Calculated properties

- perovskite BaTiO3 with 6 Zr for Ti in 8 formula units, one quasi-random cell, stress-free: DFT-PBEsol (remark: not checked against measurements) formation energy relative to 0.25 perovskite BaTiO3 + 0.75 perovskite BaZrO3 32.4 meV per formula unit